Computed values

With PET-OMat-S+D3(BJ) (machine-learned potential), we obtain for InGaAl2Sb4 (P-42m) a lowest optical phonon at the zone centre (negative if imaginary) of 35.27 cm⁻¹.

With hybrid DFT (HSE06), we obtain for AlN2Sc (C2/m, monoclinic) a lowest optical phonon at the zone centre (negative if imaginary) of 208.8 cm⁻¹.

With PET-OMat-S (machine-learned potential), we obtain for TaTi3CN3 (P4mm) a lowest optical phonon at the zone centre (negative if imaginary) of 128.2 cm⁻¹.

With DFT (PBEsol), we obtain for CuHfSc (P4/mmm, tetragonal) a lowest optical phonon at the zone centre (negative if imaginary) of 55.46 cm⁻¹.

Calculations on AlCu2S4Tl (I-42m, tetragonal) with DFT (r2SCAN) yield a lowest optical phonon at the zone centre (negative if imaginary) of 61.02 cm⁻¹.

Calculations on In2MgO6Zn2 (R3m, rhombohedral) ((11-20) in-plane biaxial strain of +2%, no out-of-plane cell relaxation) with DFT (PBEsol) yield a lowest optical phonon at the zone centre (negative if imaginary) of 55.06 cm⁻¹.

Calculations on Cd3S4Zn (I-42m, tetragonal) with DFT (PBEsol) yield a lowest optical phonon at the zone centre (negative if imaginary) of 57.80 cm⁻¹.

Calculations on AuMgPd (I4mm, tetragonal) with SevenNet-l3i5 (machine-learned potential) yield a lowest optical phonon at the zone centre (negative if imaginary) of 92.40 cm⁻¹.

Calculations on Al2As3In2N (Amm2, orthorhombic) with PET-OMAD-S (machine-learned potential) yield a lowest optical phonon at the zone centre (negative if imaginary) of 30.03 cm⁻¹.

With DFT (r2SCAN), we obtain for Mg2N4SiSn (I-42m, tetragonal) (at p = 20 GPa) a lowest optical phonon at the zone centre (negative if imaginary) of 206.2 cm⁻¹, a mean lattice thermal conductivity at 300 K of 62.92 W/(m K), a lattice thermal conductivity across the c axis at 300 K of 68.48 W/(m K), a lattice thermal conductivity along the c axis at 300 K of 51.79 W/(m K) and a mean lattice thermal conductivity at 300 K with a single isotope of each element of 71.55 W/(m K).

With DFT (r2SCAN), we obtain for CoPt3 (I4/mmm) a lowest optical phonon at the zone centre (negative if imaginary) of 100.2 cm⁻¹.

Calculations on HfO8Zn6 (Fm-3m, cubic) with SevenNet-l3i5 (machine-learned potential) yield a lowest optical phonon at the zone centre (negative if imaginary) of 17.90 cm⁻¹.